DFT results

TaWCr2 [Fm-3m]
functional: r²SCAN
volume: 14.1 Å³ per atom

ordered Sn0.5Ge0.5O [P4/nmm]
functional: LDA
calculated widest gap near the Fermi level: 0.699 eV
calculated gap between filled and empty levels: 0.699 eV